Calculations on an O atom (bonded to 2 In, 1 Ga and 1 Zn at 1.86 to 2.41 Å) in low-density amorphous InGaZnO₄ (5.24 g/cm³) (defect-free, melt-quenched sample 7) with r2SCAN (remark: such values missed their lab check; a learned potential made the glass) yield a ¹⁷O quadrupolar coupling constant C_Q of 3.09 MHz and an EFG asymmetry parameter η of 0.61. With LAK on r2SCAN geometries, we obtain for an O atom (bonded to 3 In; 3.80 Å from the defect) at an O vacancy holding two H (charge +2; as one H on metal and a hydroxyl; the missing O was bonded to 2 In and 2 Zn; nearest metals Zn at 1.9 Å, In at 2.2 Å, In at 2.2 Å, Zn at 2.6 Å and Zn at 3.5 Å) in amorphous InGaZnO_x (In/Ga/Zn molar ratio 2/1/1) (remark: such values missed their lab check; a learned potential made the glass) a ¹⁷O quadrupolar coupling constant C_Q of 4.14 MHz.